First-principles data

Calculations on CsCl-type TmTl(100) grown on fcc Ni(100) with r2SCAN+rVV10 yield a W_sep of 4.07 J m-2, a shortest interatomic distance across the interface of 2.35 Å and a work function difference (film minus the substrate) of -1.59 eV.